Simulation summary

[ωB97M-V//ωB97X-D3(BJ)] reaction of RuCl4 with SiHCl3 to form Ru(SiCl3)Cl3 and HCl in the gas phase (remark: not checked against measurements; a ground state's spin is unsure): ΔrH(298 K) = -48.6 kJ/mol, Gibbs free energy change for the reaction at 100 °C and 1 bar = -39.2 kJ/mol, Gibbs free energy change for the reaction at 200 °C and 1 bar = -36.2 kJ/mol, Gibbs free energy change for the reaction at 300 °C and 1 bar = -33.3 kJ/mol, Gibbs free energy change for the reaction at 400 °C and 1 bar = -30.4 kJ/mol
[rev-vdW-DF2] the reaction Al(CH3)2Cl* → Al(CH3)2* + Cl* on Al-terminated RuAl(100) precovered with 1.9 PF3 per nm², 1.07 nm² cell (remark: this method missed its lab check on clean surfaces' barriers; an adsorbed state may be short-lived): activation barrier relative to the adsorbed reactant = 0.45 eV
[G0W0@ωB97X-D3(BJ)//ωB97X-D3(BJ)] gaseous ZnMe(hmds), name: (bis(trimethylsilyl)amido)(methyl)zinc (remark: not checked against measurements): negative of the energy of occupied level 14 relative to vacuum, counted from the highest, degenerate levels grouped = 14.5 eV, negative of the energy of occupied level 15 relative to vacuum, counted from the highest, degenerate levels grouped = 14.9 eV, negative of the energy of occupied level 16 relative to vacuum, counted from the highest, degenerate levels grouped = 15.9 eV, negative of the energy of occupied level 17 relative to vacuum, counted from the highest, degenerate levels grouped = 16.6 eV, negative of the energy of occupied level 18 relative to vacuum, counted from the highest, degenerate levels grouped = 16.7 eV, negative of the energy of occupied level 19 relative to vacuum, counted from the highest, degenerate levels grouped = 17.0 eV
[r²SCAN-D4//ωB97X-D3(BJ)] gas-phase protolysis Ni(dmap)2 + N2H4 → Ni(NH2NH)(dmap) + Hdmap, Hdmap: 1-dimethylamino-2-propanol, dmap: 1-dimethylamino-2-propoxide (remark: the same calculation in ωB97M-V missed its lab check on activation energies; the saddle lies below the separated products; spin-contaminated; part of the path wasn't followed, so the barrier may be higher): singlet TS enthalpy relative to isolated reactants (T = 298 K) = 54.7 kJ/mol
[r²SCAN+rVV10//rev-vdW-DF2] the reaction Ni(EtCp)2* → Ni(EtCp)* + (EtCp)* on Al-terminated NiAl(100) (remark: the same calculation in rev-vdW-DF2 missed its lab check; DFT didn't follow the whole path): activation barrier relative to the adsorbed reactant = 0.00 eV, transition-state level on the energy profile, with the gas-phase reactant as zero = -2.14 eV
[r²SCAN] 4H-CSi, N–O complex (N(C)–O(C)), on the hexagonal site of C and the hexagonal site of C, net spin 1 μB at charge +2 and 0 μB at charge +1, in a metastable form at charge +1 (remark: the pair isn't bound at some charges; other motions may carry the capture; such barriers missed their lab check, and real ones can be far lower): Marcus barrier for electron capture in charge state +2 = 0.03 eV
[PBEsol on HSE06 geometries] cubic diamond (C), Be–Sn complex (Be(C)–Sn(C)), charge -1, spin 1/2, about C3v symmetry, nucleus: C with 4 C at 1.54 Å, 3.95 Å from the atom with the most spin: isotropic HFCC for ¹³C = 22.0 MHz, dipolar part of the ¹³C hyperfine interaction, (A∥ − A_iso)/2 = 0.21 MHz, atomic spin population (Voronoi partitioning) = 0.004 electrons
[optB86b-vdW] bilayer of α-In2Se3-type Ga2Te3 (fourfold side down) on α-In2Se3-type Ga2Te3 (fourfold side up) in AcBbA CbBaC stacking, sites lettered from the bottom, anions in capitals (remark: not checked against measurements; rough, as the gap is nearly or fully closed; a layer's own planes slip at some shifts, so it may keep its form only by symmetry; sensitive to the choice of valence shells): energy relative to AcBbA BaAcB stacking = -9.26 meV per unit cell, vertical separation between the closest atomic planes of neighboring layers = 3.325 angstrom